ZrSi2 (No. 63), vacancy-mediated platinum diffusion, on Si's site, paired with a vacancy of Si, axes c < a < b by RPBE on r2SCAN geometries (remark: not checked against measurements; activation energies built on it missed their lab check) -> migration barrier Em (∥ [001]) 1.64 eV, upper bound on Em for in-plane migration in (010) 1.67 eV, Em (3D), upper bound 2.13 eV, maximum saddle-point energy of the dopant-moving jumps, with the lowest dopant–vacancy pair as zero 1.47 eV
Ru(CH2CHCHCH2)(PhEt) adsorbed on Ru(10-15) precovered with 5.9 O per nm², 1.69 nm² cell, PhEt: ethylbenzene by r2SCAN+rVV10//rev-vdW-DF2 (remark: the same calculation in rev-vdW-DF2 missed its lab check on clean surfaces; the layer rearranges into a higher form than its reference, and a lower one may exist; the search may have missed a lower arrangement of the layer) -> E_ads (negative if bound) -3.31 eV, adsorption energy difference from the bare surface (positive if weaker) 1.76 eV
shorted Hf0.5Zr0.5O2-based FeCAP (Pca21 phase, (111) orientation) with Ir(111) electrodes, 6 cation planes thick, ordered alloy, fcc Ir strained to fit the film, abrupt single-domain model, polarization counted from cubic fluorite, with 1/2 O removed and 1/2 F added for each outermost cation at its top interface, at the bottom electrode by TASK on r2SCAN+rVV10 geometries (remark: the same calculation in r2SCAN+rVV10 missed its lab check; includes any change in the interface's bonding) -> n-type Schottky barrier for P away from the electrode relative to P toward it -0.18 eV
α-Ga2O3 (R-3c) with Cl/(Cl+O) = 4.17% (2.6×10²¹ cm⁻³), periodic array of neutral dopants, at the undoped r2SCAN lattice, no spin-orbit coupling by TASK on r2SCAN geometries (remark: the same calculation in HSE06 missed its lab check) -> calculated shift in bandgap energy from the undoped to the doped crystal (host-like band edges) 0.001 eV
wurtzite AlN (P63mc), Mg on Al's site next to interstitial H, net spin 1 μB at charge +1 and 0 μB at charge 0 by DD-r2SCAN -> generalized coordinate change ΔQ, charge states +1/0 1.30 amu^½ Å, maximum displacement of any atom between the q = +1 and q = 0 geometries 0.16 Å
Pca2₁ Hf0.5Zr0.5O2 with 12.5% Gd on cation sites, compensated by vacancies on 3.12% of O sites, (111) film at 0% biaxial strain, one quasi-random Hf14Zr14Gd4O62 cell, uniform polarization reversal with oxygen crossing the cation planes, through Pbcm by r2SCAN+rVV10 (remark: this method missed its lab check; real films switch at far lower fields) -> intrinsic Ec from the steepest slope of the path (forward) 21.3 MV/cm, Ec (intrinsic, max. path slope, backward) 30.7 MV/cm
Mo2C (No. 60), vacancy-mediated antimony diffusion, on Mo's site, paired with a vacancy of Mo, axes a < c < b by r2SCAN -> QB(Sb, TS) from Bader charge analysis 0.46 e, local magnetic moment on Sb in the transition state 0 μB, saddle-point relaxation volume 3.0 Å3, shortest Sb-C interatomic distance at the saddle point 2.24 Å, shortest Sb-Mo interatomic distance at the saddle point 2.59 Å
alpha-cristobalite SiO2 (101) surface carrying 4.9 × 10¹⁴ single silanols/cm², band of the Si-O stretch of OH bonded to Si (mixed with the bend of OH bonded to Si; the lower in wavenumber of 2 such; one mode per cell) at the reacting site after the step O-H* + Ru(EtCp)(dmpd) → O-Ru(dmpd)* + EtCpH (dmpd = 2,4-dimethylpentadienyl), 1.6 nm² cell by rev-vdW-DF2 (remark: not checked against measurements; the product may have lower forms) -> IR intensity per cell from the dynamic dipole normal to the surface 83 km/mol
Cu at the coincidence-site-lattice interface Ir(111)/bcc Ta(110), one solute atom per 0.77 nm², matched at 6:5 surface cells, rotated by 19.5°, Ta strained by 0.8% and -1.3% by RPBE (remark: the same calculation in r2SCAN missed its lab check; an idealized interface, with no sites tried inside the Ta; the conductor would break within itself first) -> Rice-Wang change in work of separation per solute atom, solute on the Ta fracture surface (negative if embrittling) -0.48 eV
reaction Ru(CO)4* → Ru(CO)3* + CO* on Ru/Si-terminated CsCl-type RuSi(110) precovered with 6.2 CH3 per nm², 0.97 nm² cell by r2SCAN+rVV10//rev-vdW-DF2 (remark: the same calculation in rev-vdW-DF2 missed its lab check on clean surfaces' barriers; the surface itself rearranges; the layer rearranges into a higher form than its reference, and a lower one may exist; no saddle, as the path falls straight to the products; the top lies below the separated reactants or products) -> apparent barrier along the proposed path, referenced to the gas-phase reactant -3.36 eV
bixbyite In2O3 (Ia-3), C on O's site, net spin 1 μB at charge +5 and 0 μB at charge +4, in a metastable form at charge +4 by DD-r2SCAN (remark: it has rearranged away from the named sites; one charge is never the lowest (negative U); the same atoms are lower as another defect; an unsure charge correction; such values missed their lab check) -> optical ionization energy (vertical) for electron detrapping from charge +4 2.39 eV
Mg- and Mo-codoped o-HfO2 (Pca2₁), Mg at 3.12% and Mo at 3.12% of the cation sublattice, stress-free, one quasi-random Hf30MgMoO64 cell by LDA (remark: not checked against measurements) -> cell parameter a 5.176 Å, unit-cell dimension along the b axis 4.969 Å, lattice parameter c 4.993 Å
InGaZnO4 (R3m) with W on 6.25% of the Zn sites (7.7×10²⁰ cm⁻³), crystal with Ga and Zn in separate layers, periodic array of neutral dopants, at the undoped r2SCAN lattice, site symmetry 3m, no spin-orbit coupling by r2SCAN (remark: not checked against measurements) -> W contribution to the conduction band minimum 0.5 %, conduction-band-edge spin splitting ΔEc (minority − majority) 0.021 eV
gas-phase dissociation SbCl2(OtBu)⁻ → SbCl(OtBu) + Cl⁻ by ωB97M-V//ωB97X-D3(BJ) (remark: not checked against measurements) -> dissociation energy D_0 1.47 eV
reaction NiCp2* → Ni(cyclo[CCHCHCHCH])(Cp)* + H* on Ni-terminated δ-Ni2Si(100) (axes b < a < c) by harmonic transition-state theory on r2SCAN+rVV10//rev-vdW-DF2 (remark: the same calculation in rev-vdW-DF2 missed its lab check on barriers; an adsorbate's ring lies on the surface, and has nearly left its metal) -> log10 of the reverse rate coefficient in s⁻¹ per surface site at 300 °C, for unit coverages of the reacting species -17.2
amorphous In-Ga-O with In:Ga = 1:2, O atom (neighbours Ga at 1.85 Å (which has 4 O), Ga at 1.89 Å (4 O), Ga at 1.99 Å (4 O); 2.43 Å from the defect) at an O vacancy holding one H (charge 0; as H on metal; the missing O was bonded to 3 Ga; nearest metals Ga at 1.6 Å, Ga at 1.9 Å, Ga at 2.3 Å, In at 3.3 Å and In at 3.7 Å) by r2SCAN (remark: a learned potential made the glass; it may ionize in a larger cell; this form is never the stable one in HSE06) -> s-orbital spin population in the atom's PAW sphere 0.010 electrons, p spin population ρp inside the atom's PAW sphere 0.035 electrons
4H-SiC (P63mc), Cl on C's site next to Ti on Si's site, 4H polytype, charge +1, spin 1, on the quasi-cubic site of C and the quasi-cubic site of Si, about Cs symmetry, nucleus: Ti with 4 C at 1.96 to 2.38 Å, 1 Cl at 2.41 Å and 1 Si at 2.63 Å, part of the defect and with the most spin by DD-PBE0 on HSE06 geometries (remark: not checked against measurements; the ground state is unsure) -> e²qQ/h of ⁴⁷Ti 52.3 MHz
clean InP(110) slab, reaction Sb(CH3)3(g) → Sb(CH3)2* + CH3* (dissociative adsorption; Sb(CH3)2 goes to the P atom and CH3 to the In atom) at two bonded surface atoms (bare In and bare P), 1.47 nm² cell by r2SCAN+rVV10 (remark: charges from the smooth valence density) -> Bader charge on the reacting P atom in the transition state -0.90 e, Bader charge on the reacting In atom in the transition state 0.96 e, Bader charge on the reacting Sb atom in the transition state 1.09 e, Bader charge on the reacting C atom in the transition state -0.27 e
clean (110) facet of RuAl, ordered monolayer of the carboxylic acid C8H8O2 (R-COOH → RCOO* + ½ H2, R = benzyl) by r2SCAN+rVV10 on rev-vdW-DF2 geometries (remark: not checked against measurements; r2SCAN+rVV10's magnetism here may be an artefact; a small difference, which magnifies errors; at one density or more, a ring has leant over, and binds through its carbons) -> ΔE per added molecule (3.19 → 3.99 molecules/nm², ΔE < 0 favorable) -0.6 eV
single tantalum adatom on a bare NiAl(110) surface by r2SCAN+rVV10 -> shortest distance to an Ni atom at the transition state of the lowest-barrier hop 2.18 Å, hTS of the easiest hop (zero at the clean surface's outermost atom) 1.65 Å, Bader partial charge at the lowest-barrier hop's transition state 0.29 e, Hirshfeld spin moment (absolute value) of the diffusing adatom at the top of the lowest hopping barrier 1.69 μB
sodium interstitial (Na_i) in the vicinity of the Si(001)–SiO2 interface (structural model 2), 0.3 Å into the amorphous SiO2 from interface 1, bonded to 5 O at charge +1 by HISS (remark: one site in one model; shallow levels aren't counted) -> Fermi-level-independent charge state within the band gap of Si 1 e
Cu2O (No. 224), Cl_O-Cl_O complex, charge 0, atom: Cl with 6 Cu at 2.33 to 2.75 Å and 1 O at 2.84 Å, part of the defect by HSE06 ΔSCF on r2SCAN geometries (remark: such values missed their lab check, which had only other elements) -> Cl 2p core-level binding energy shift relative to substitutional Cl on the O site in charge state +1 -3.41 eV
Al(C2H5)2I* → Al(C2H5)2* + I* step on the (101) face of Al/Cu-terminated θ-CuAl2 by optB88-vdW//rev-vdW-DF2 (remark: this method puts whole depositions too far uphill; a bond is so stretched that an adsorbate may be little more than its pieces) -> surface reaction energy ΔE, each adsorbate in its own cell 0.10 eV
amorphous GeSe2, reaction Ge-Se + NH3 → Ge-NH2 + H-Se of one molecule with one Ge-Se bond, at one 2.4 Å bond picked for a low product, with the attacked Ge bonded to 4 Se, and the leaving Se to 1 Se and 1 Ge at an angle of 108° to the bond by r2SCAN+rVV10 (remark: not checked against measurements; a learned potential made the glass) -> energy of the molecular precursor state relative to the gas-phase molecule plus the empty glass 0.29 eV
lone Sb adatom at a step of Ir(100) whose edge runs along a close-packed row by r2SCAN+rVV10 (remark: this method missed its lab check on barriers) -> diffusion barrier for hops on the terrace above the step 1.093 eV, Ea for hopping along the step foot 0.669 eV, Ea for step descent by hopping (initial state at the upper step edge) 1.348 eV, ΔEES for the hopping mechanism, ETS(descent) − ETS(terrace) 0.256 eV
RP Ca4Zr3O10, (001) film at -2% biaxial strain, space group P21/c by DD-PBE0 on r2SCAN+rVV10 geometries (remark: not checked against measurements; the Ruddlesden-Popper cell can't hold tilts that may lower it) -> calculated electronic band gap 6.3 eV
a-Ga2O3, O atom (bonded to 4 Ga; 3.87 Å from the defect) at an O vacancy (charge +2; the missing O was bonded to 3 Ga; nearest metals Ga at 1.6 Å, Ga at 2.1 Å, Ga at 2.2 Å, Ga at 3.1 Å and Ga at 3.3 Å) by LAK on r2SCAN geometries (remark: such values missed their lab check; a learned potential made the glass; includes a lasting rearrangement of the glass) -> ¹⁷O C_Q 3.56 MHz
the gas-phase dissociative electron attachment e⁻ + FeCpCl → FeCl + Cp⁻ by CCSD(T)//ωB97X-D3(BJ) (remark: not checked against measurements; a ground state's spin is unsure) -> thermodynamic threshold energy at 0 K 2.21 eV
Ti_Si + H near the HfO2/SiO2/Si0.75Ge0.25(001) interface, Si0.75Ge0.25 pseudomorphically strained to Si, 3.2 Å into the Si0.75Ge0.25 from interface 1, the upper (001) face of Si0.75Ge0.25 against SiO2 by HISS (remark: one site in one model; not checked against measurements) -> final-minus-initial energy of the passivation reaction, exchanging atoms with molecular H2, at EF = Ev + Eg/2 of Si0.75Ge0.25 0.23 eV
the reaction AlH3(N(CH3)3)* → AlH2(N(CH3)3)* + H* on Al-terminated Al3Ta(110) precovered with 7.2 Cl per nm², 1.4 nm² cell by rev-vdW-DF2 (remark: this method missed its lab check on clean surfaces' barriers; the surface itself rearranges; an adsorbed state may be short-lived; the layer has a lower arrangement that the search missed; may include a further rebuilding of the surface) -> activation barrier relative to the adsorbed reactant 0.08 eV
AlH(CH3)2(ad) → Al(CH3)2(ad) + H(ad) on Al/Ir-terminated IrAl(110) precovered with PF3 at 2.9 × 10¹⁴ cm⁻², 1.02 nm² cell by RPBE//rev-vdW-DF2 (remark: no saddle, as the path falls straight to the products) -> apparent barrier along the proposed path, referenced to the gas-phase reactant -1.26 eV
B-Nb2O5 (No. 15), point defect W_i by HSE06 (remark: a lower state may be missing; spin-orbit coupling matters here, and is left out; less sure for a partly filled d or f shell; the host's gap is unsure; this method missed its lab check) -> trap level Et − Ev (2+/0) 3.54 eV, trap depth Ec − Et (2+/0) 0.54 eV